{"compound": "amorphous HfO2 with 6.7 F atoms/nm²", "system": "surface Hf atom (bonded to 3 O and 3 F, and to C of the adsorbate; 2.7 Å below the adsorbate-free surface's top heavy atom) beside intact adsorbed CO, at a coverage of 0.84/nm²", "method": "HSE06 ΔSCF on r²SCAN+rVV10 geometries", "remark": "its lab check passed, but had no case like this; one small patch, and a learned potential made the glass; the surface is metastable, as it has a lower form; its calibration, in a metal, may not carry over; less sure for a transition metal in a compound", "E_B(Hf 4f7/2) (adsorbate-free surface E_vac = 0, calibrated to one experimental line) [eV]": 22.71}